First-principles data

r2SCAN+rVV10 with HSE06 band edges predicts that Cd vacancy in wurtzite CdS in P63mc has a luminescence band width at 300 K for capture of an electron by the defect with charge -1 of 0.37 eV.

r²SCAN gives CdGeAsP(001) surface in I212121 (outermost layer a half layer of As, subsurface CdGe, from the bulk band edges) an IP of 5.2 eV.